DFT-r2SCAN run on Rh2In5 (C2/m) finished: plasma frequency ωp = 4.01 eV, vF,rms = 6.70 ×10⁵ m/s, ρλ = 22.4 ×10⁻¹⁶ Ω m², lowest Drude plasma frequency = 3.05 eV, Drude plasma energy (maximum over directions) = 4.92 eV, figure of merit ρλ along the optimal transport axis = 17.1 ×10⁻¹⁶ Ω m²